- hexagonal La2O3 (P-3m1), Ge on La's site, charge -2, spin 1/2, about C1 symmetry, nucleus: La with 7 O at 2.34 to 2.88 Å and 1 Ge at 3.25 Å, 3.25 Å from the atom with the most spin: DD-PBE0 on HSE06 geometries (remark: this charge is never the stable one) net spin on the atom (in its Voronoi cell) 0.015 electrons
- wurtzite aluminium nitride, Re_Al center, charge +3, spin 1/2, about Cs symmetry, nucleus: Re with 4 N at 1.85 to 1.89 Å, part of the defect and with the most spin: PBEsol on HSE06 geometries net spin on the atom (in its Voronoi cell) 0.599 electrons
- ordered Hf0.5Zr0.5O2 (Pc, #7), F_O-F_O, polar orthorhombic phase, Hf and Zr in alternate (001) planes, charge +1, spin 1/2, on the O site with 1 Hf and 2 Zr at a mean 2.11 Å and the O site with 2 Hf and 1 Zr at a mean 2.11 Å, about C1 symmetry, nucleus: Hf with 7 O at 2.06 to 2.32 Å, 3.27 Å from the atom with the most spin: DD-PBE0 on HSE06 geometries (remark: this charge is never the stable one) net spin on the atom (in its Voronoi cell) 0.062 electrons
- 4H-carborundum, Al_Si-F_C, 4H polytype, charge +1, spin 1/2, on the hexagonal site of Si and the quasi-cubic site of C, about Cs symmetry, nucleus: C with 4 Si at 1.83 to 1.90 Å, 1.83 Å from the atom with the most spin, mean of 2 alike: r2SCAN on HSE06 geometries (remark: this charge is never the stable one) net spin on the atom (in its Voronoi cell) 0.025 electrons
- bixbyite diindium trioxide, vanadium substitutional on indium, charge +1, spin 1/2, on the In site with 6 O at a mean 2.19 Å, about C2 symmetry, nucleus: V with 6 O at 1.88 to 2.19 Å, part of the defect and with the most spin: DD-PBE0 on HSE06 geometries net spin on the atom (in its Voronoi cell) 1.001 electrons
- beta-Ga2O3 (C2/m), Hf on Ga's site next to Zn on Ga's site, charge +1, spin 1/2, on the Ga site with 4 O at a mean 1.84 Å and the Ga site with 6 O at a mean 2.00 Å, about C1 symmetry, nucleus: Ga with 4 O at 1.82 to 1.87 Å, 3.19 Å from the atom with the most spin: HSE06 net spin on the atom (in its Voronoi cell) -0.003 electrons, net s spin on the atom (in its PAW sphere) -0.002 electrons, net p spin on the atom (in its PAW sphere) -0.003 electrons, net d spin on the atom (in its PAW sphere) 0.001 electrons
- tetragonal zirconium(IV) silicate (ZrSiO4) (I41/amd, #141), La_Zr-N_O, charge 0, spin 1, about Cs symmetry, nucleus: O with 1 Si at 1.60 Å and 2 Zr at 2.14 to 2.27 Å, 2.69 Å from the atom with the most spin, mean of 2 alike: r2SCAN on HSE06 geometries (remark: the ground state is unsure) net spin on the atom (in its Voronoi cell) 0.040 electrons
- diamond-cubic germanium, V_Ge-H_i, at the measured lattice, charge -2, spin 1/2, about Cs symmetry, nucleus: Ge with 4 Ge at 2.46 to 2.54 Å, 2.54 Å from the atom with the most spin, mean of 2 alike: DD-PBE0 on HSE06 geometries (remark: probably depends on the cell's size; sensitive to the k-mesh) net spin on the atom (in its Voronoi cell) 0.058 electrons
- tetragonal rutile tin(IV) oxide, Ca_Sn center, charge 0, spin 1, about C2v symmetry, nucleus: Sn with 6 O at 1.96 to 2.14 Å, 2.14 Å from the atom with the most spin, mean of 2 alike: r2SCAN on HSE06 geometries net spin on the atom (in its Voronoi cell) -0.007 electrons
- HfO2 (Pca21), Y on Hf's site next to interstitial H, charge -1, spin 1/2, about C1 symmetry, nucleus: Hf with 7 O at 2.03 to 2.26 Å, 4.35 Å from the atom with the most spin: HSE06 (remark: this charge is never the stable one; the electron may be partly the host's own) net spin on the atom (in its Voronoi cell) 0.005 electrons, net p spin on the atom (in its PAW sphere) 0.001 electrons, net d spin on the atom (in its PAW sphere) 0.005 electrons
- InGaZnO4 (P2/m), W on In's site next to a vacancy of Ga, Ga and Zn ordered in rows, charge -1, spin 1/2, on the In site with 6 O at a mean 2.19 Å, about C1 symmetry, nucleus: Ga with 5 O at 1.79 to 2.14 Å, 3.62 Å from the atom with the most spin: DD-PBE0 on HSE06 geometries (remark: sensitive to the k-mesh) net spin on the atom (in its Voronoi cell) 0.003 electrons
- α-aluminum(III) oxide, Cl_O-F_O, charge -1, spin 1/2, about C1 symmetry, nucleus: F with 3 Al at 1.80 to 2.03 Å and 1 O at 2.06 Å, part of the defect, 1.8 Å from the atom with the most spin: HSE06 (remark: this charge is never the stable one) net spin on the atom (in its Voronoi cell) 0.048 electrons, net p spin on the atom (in its PAW sphere) 0.021 electrons